Calculated properties

orthorhombic Y2ScInN4 in #65, at 2 gigapascals by r2SCAN (remark: without LO-TO splitting) -> highest zone-center phonon frequency 639 cm-1
orthorhombic Cu6SnWSe4S4 in #44, +1.6% equibiaxial strain in (010) by PBEsol (remark: without LO-TO splitting) -> highest zone-center phonon frequency 424 cm-1
tetragonal In2At3 in #141 by LDA (remark: without LO-TO splitting) -> highest zone-center phonon frequency 120 cm-1
In2Ga2PSb3 in Cm, at 3 GPa by PBEsol (remark: without LO-TO splitting) -> highest zone-center phonon frequency 353 cm-1
SrCaIn4O8 in F-43m, on the lattice of SrCaSc4O8 by r2SCAN (remark: without LO-TO splitting) -> highest zone-center phonon frequency 668 cm-1
orthorhombic Al2PSb in #26, -0.5% equibiaxial strain in (001) by r2SCAN (remark: without LO-TO splitting) -> highest zone-center phonon frequency 425 cm-1
hexagonal BaPt3Ag2 in #191, lattice parameters set to BaPt3Cu2 values by LDA (remark: without LO-TO splitting) -> highest zone-center phonon frequency 329 cm-1
orthorhombic SrMg2Ti2O7 in #44, at 8 gigapascals by PBEsol (remark: without LO-TO splitting) -> highest zone-center phonon frequency 822 cm-1
triclinic Cs3KLi4O4 in #1 by PBEsol (remark: without LO-TO splitting) -> highest zone-center phonon frequency 813 cm-1
trigonal Co2AlSi2 in #164, +1.5% equibiaxial strain in (10-10) by PBEsol (remark: without LO-TO splitting) -> highest zone-center phonon frequency 415 cm-1
Rb3Br2Cl in Cmcm, on the lattice of Cs3Br2Cl by PBEsol (remark: without LO-TO splitting) -> highest zone-center phonon frequency 91 cm-1
Mg2PbSnTe4 in P2/m by PET-MAD-S 1.6 (machine-learned potential) (remark: without LO-TO splitting) -> highest zone-center phonon frequency 193 cm-1